DFT results

monoclinic HfO2 (P21/c), Sn on Hf's site next to Ta on Hf's site, charge 0, spin 1/2, about C1 symmetry, nucleus: O with 2 Hf at 2.02 to 2.10 Å and 1 Sn at 2.08 Å, 2.08 Å from the atom with the most spin by DFT-HSE06 (remark: this charge is never the stable one) -> isotropic ¹⁷O HFCC -67.8 MHz, anisotropic ¹⁷O hyperfine coupling constant b (A∥ = a + 2b) -9.40 MHz, nuclear quadrupole coupling constant of ¹⁷O -2.98 MHz, nuclear quadrupole coupling asymmetry η 0.47, Voronoi atomic spin population ρ 0.062 electrons, atomic s spin population ρs (PAW sphere) 0.008 electrons
HfZrO4 (Pc), F on O's site next to N on O's site, polar orthorhombic phase, Hf and Zr in alternate (001) planes, charge -1, spin 1/2, on the O site with 1 Hf and 2 Zr at a mean 2.11 Å and the O site with 2 Hf and 2 Zr at a mean 2.19 Å, about C1 symmetry, nucleus: O with 2 Hf at 2.13 to 2.18 Å and 2 Zr at 2.14 to 2.18 Å, 2.18 Å from the atom with the most spin by r2SCAN on HSE06 geometries (remark: in a test radical the isotropic part was over 25% off the all-electron value) -> isotropic ¹⁷O HFCC -7.01 MHz, anisotropic ¹⁷O hyperfine coupling constant b (A∥ = a + 2b) -6.40 MHz
rutile SnO2 (P42/mnm), mercury dopant on a tin site, charge 0, spin 1, about D2h symmetry, nucleus: O with 3 Sn at 2.06 to 2.07 Å, 4.68 Å from the atom with the most spin, mean of 2 alike by PBEsol on HSE06 geometries -> isotropic ¹⁷O HFCC -5.84 MHz, anisotropic ¹⁷O hyperfine coupling constant b (A∥ = a + 2b) -2.68 MHz, nuclear quadrupole coupling constant of ¹⁷O 6.66 MHz, Voronoi atomic spin population ρ 0.032 electrons
wurtzite ZnO (P63mc), Pd on Zn's site, charge +1, spin 3/2, about C3v symmetry, nucleus: O with 3 Zn at 2.01 to 2.02 Å and 1 Pd at 2.03 Å, 2.03 Å from the atom with the most spin, mean of 3 alike by DD-PBE0 on HSE06 geometries -> isotropic ¹⁷O HFCC -21.9 MHz, anisotropic ¹⁷O hyperfine coupling constant b (A∥ = a + 2b) -11.5 MHz, nuclear quadrupole coupling constant of ¹⁷O -3.66 MHz, Voronoi atomic spin population ρ 0.301 electrons
monoclinic ZrO2 (P21/c), Nb on Zr's site next to Si on Zr's site, charge -1, spin 1, about C1 symmetry, nucleus: O with 3 Zr at 2.14 to 2.22 Å and 1 Nb at 2.21 Å, 2.21 Å from the atom with the most spin by r2SCAN on HSE06 geometries (remark: in a test radical the isotropic part was over 25% off the all-electron value) -> isotropic ¹⁷O HFCC -1.53 MHz, anisotropic ¹⁷O hyperfine coupling constant b (A∥ = a + 2b) -2.39 MHz
beta-Ga2O3 (C2/m), In on Ga's site next to interstitial O, charge -1, spin 1/2, on the Ga site with 6 O at a mean 2.00 Å, about C1 symmetry, nucleus: O with 2 Ga at 1.85 to 1.86 Å and 1 In at 2.11 Å, 2.16 Å from the atom with the most spin by DD-PBE0 on HSE06 geometries (remark: this charge is never the stable one) -> isotropic ¹⁷O HFCC -42.2 MHz, anisotropic ¹⁷O hyperfine coupling constant b (A∥ = a + 2b) -34.2 MHz, nuclear quadrupole coupling constant of ¹⁷O -2.32 MHz, Voronoi atomic spin population ρ 0.186 electrons
hexagonal GeO2, complex formed by an aluminum dopant on a germanium site and a fluorine dopant on an oxygen site, charge -1, spin 1/2, about C1 symmetry, nucleus: O with 2 Ge at 1.73 to 1.79 Å, 1.79 Å from the atom with the most spin, the higher in isotropic coupling's size of 2 such by DD-PBE0 on HSE06 geometries (remark: this charge is never the stable one) -> isotropic ¹⁷O HFCC -102 MHz, anisotropic ¹⁷O hyperfine coupling constant b (A∥ = a + 2b) -22.6 MHz, nuclear quadrupole coupling constant of ¹⁷O -6.65 MHz, Voronoi atomic spin population ρ 0.135 electrons
zircon-type HfSiO4, complex formed by a titanium dopant on a hafnium site and the oxygen vacancy, charge -2, spin 1, about Cs symmetry, nucleus: O with 1 Si at 1.69 Å and 2 Hf at 2.14 to 2.22 Å, 3.97 Å from the atom with the most spin by PBEsol on HSE06 geometries -> isotropic ¹⁷O HFCC 3.82 MHz, anisotropic ¹⁷O hyperfine coupling constant b (A∥ = a + 2b) -0.23 MHz, nuclear quadrupole coupling constant of ¹⁷O -2.52 MHz, Voronoi atomic spin population ρ 0.002 electrons
alpha-quartz SiO2, complex formed by a zirconium dopant on a silicon site and copper in an interstitial position, charge +2, spin 1/2, about C1 symmetry, nucleus: O with 2 Si at 1.62 to 1.65 Å, 2.62 Å from the atom with the most spin by r2SCAN on HSE06 geometries (remark: in a test radical the isotropic part was over 25% off the all-electron value) -> isotropic ¹⁷O HFCC -11.8 MHz, anisotropic ¹⁷O hyperfine coupling constant b (A∥ = a + 2b) -3.28 MHz
alpha-Al2O3, nickel in an interstitial position, charge -1, spin 1/2, about C1 symmetry, nucleus: O with 3 Al at 1.82 to 1.90 Å and 1 Ni at 1.97 Å, 1.97 Å from the atom with the most spin by DD-PBE0 on HSE06 geometries (remark: this charge is never the stable one) -> isotropic ¹⁷O HFCC -189 MHz, anisotropic ¹⁷O hyperfine coupling constant b (A∥ = a + 2b) -21.5 MHz, nuclear quadrupole coupling constant of ¹⁷O 2.66 MHz, Voronoi atomic spin population ρ 0.140 electrons
hexagonal La2O3, complex formed by a germanium dopant on a lanthanum site and interstitial oxygen, charge 0, spin 1/2, about C1 symmetry, nucleus: O with 1 O at 2.19 Å and 5 La at 2.49 to 2.88 Å, with the most spin by PBEsol on HSE06 geometries (remark: this charge is never the stable one) -> isotropic ¹⁷O HFCC -62.2 MHz, anisotropic ¹⁷O hyperfine coupling constant b (A∥ = a + 2b) -71.0 MHz, nuclear quadrupole coupling constant of ¹⁷O -7.18 MHz, Voronoi atomic spin population ρ 0.480 electrons
MgO (Fm-3m), complex formed by a boron dopant on a magnesium site and a gallium dopant on a magnesium site, charge +1, spin 1/2, about Cs symmetry, nucleus: O with 6 Mg at 2.09 to 2.12 Å, 2.99 Å from the atom with the most spin by DD-PBE0 on HSE06 geometries (remark: this charge is never the stable one) -> isotropic ¹⁷O HFCC -6.04 MHz, anisotropic ¹⁷O hyperfine coupling constant b (A∥ = a + 2b) -0.35 MHz, nuclear quadrupole coupling constant of ¹⁷O 0.45 MHz, Voronoi atomic spin population ρ 0.002 electrons